HSE06 ΔSCF on r2SCAN+rVV10 geometries predicts that an F atom (in ClF2; bonded to Cl, and to Hf of the surface) of reacted ClF3 (split into ClF2 (on Hf and O) and F (on Hf)) on hydroxylated monoclinic HfO2(001), with 7.6 bridging OH per nm² (coverage 0.95 per nm²) (remark: its lab check passed, but had no case like this; other products may be lower) has a F 1s core-level binding energy (CLBE, from the surface's pre-adsorption vacuum level, aligned to one measured peak) of 690.09 eV.

r2SCAN ΔSCF on r2SCAN+rVV10 geometries gives an F atom (bonded to Si of the surface; 2.0 Å below the adsorbate-free surface's top heavy atom) of reacted SF4 (split into F2S (with no bond to the surface) and 2 × F (on Si)) on Si(100)-(2×1):Cl with Cl–Si–Si–Cl dimers (surface coverage 0.85 nm⁻²) (remark: its lab check passed, but had no case like this; other products may be lower) a F 1s core-level binding energy (CLBE, from the surface's pre-adsorption vacuum level, aligned to one measured peak) of 691.11 eV.

RPBE ΔSCF on r2SCAN+rVV10 geometries gives an F atom (in F5W; bonded to W, and to Co of the surface; F-W 1.95 Å, F-surface Co 2.14 Å; one of 2 alike) of the adsorbed product of the step WF6 → WF5* + F* on uncovered (0001) face of cobalt (surface coverage 1.19 nm⁻²) (remark: its lab check passed, but had no case like this; the product may have lower forms) a F 1s core-level binding energy (CLBE, Fermi-level reference, aligned to one measured peak) of 684.34 eV.